Calculated properties

gaseous SiCl3(iPr-amd), name: trichloro(N,N'-diisopropylacetamidinato)silane by binary-encounter-Bethe (BEB) theory on G0W0 levels//ωB97X-D3(BJ) (remark: this method missed its lab check) -> peak total electron-impact ionization cross section 39.7 Å²
gaseous BHBr, name: bromohydridoboron by binary-encounter-Bethe (BEB) theory on G0W0 levels//ωB97X-D3(BJ) (remark: this method missed its lab check) -> peak total electron-impact ionization cross section 6.69 Å²
gaseous CN, name: cyano radical by binary-encounter-Bethe (BEB) theory on G0W0 levels//ωB97X-D3(BJ) (remark: this method missed its lab check) -> peak total electron-impact ionization cross section 3.18 Å²
gaseous AlH2(iBu), name: dihydrido(isobutyl)aluminium by binary-encounter-Bethe (BEB) theory on G0W0 levels//ωB97X-D3(BJ) (remark: this method missed its lab check) -> peak total electron-impact ionization cross section 16.0 Å²
gaseous FeH, name: iron monohydride by binary-encounter-Bethe (BEB) theory on Hartree-Fock orbitals with an ωB97M-V threshold (remark: not checked against measurements; Hartree-Fock's electronic state differs from DFT's, so it's rougher) -> peak total electron-impact ionization cross section 4.82 Å²
gaseous Sb(SH), name: (sulfanyl)antimony by binary-encounter-Bethe (BEB) theory on Hartree-Fock orbitals with an ωB97M-V threshold (remark: this method missed its lab check) -> peak total electron-impact ionization cross section 9.17 Å²
gaseous BH2, name: boron dihydride by binary-encounter-Bethe (BEB) theory on Hartree-Fock orbitals with an ωB97M-V threshold (remark: this method missed its lab check) -> peak total electron-impact ionization cross section 3.08 Å²
gaseous InOI, name: iodooxoindium by binary-encounter-Bethe (BEB) theory on G0W0 levels//ωB97X-D3(BJ) (remark: this method missed its lab check) -> peak total electron-impact ionization cross section 11.1 Å²
gaseous SnEt2Cl2, name: dichlorodiethyltin by binary-encounter-Bethe (BEB) theory on G0W0 levels//ωB97X-D3(BJ) (remark: this method missed its lab check) -> peak total electron-impact ionization cross section 22.9 Å²
gaseous Mo(O)H, name: hydridooxomolybdenum by binary-encounter-Bethe (BEB) theory on G0W0 levels//ωB97X-D3(BJ) (remark: not checked against measurements) -> peak total electron-impact ionization cross section 7.60 Å², electron energy at the peak of the ionization cross section 74 eV
gaseous ZnEt, name: ethylzinc by binary-encounter-Bethe (BEB) theory on Hartree-Fock orbitals with an ωB97M-V threshold (remark: this method missed its lab check) -> peak total electron-impact ionization cross section 9.11 Å²
gaseous SnCl4(PMe3), name: tetrachloro(trimethylphosphine)tin by binary-encounter-Bethe (BEB) theory on Hartree-Fock orbitals with an ωB97M-V threshold (remark: this method missed its lab check) -> peak total electron-impact ionization cross section 26.8 Å²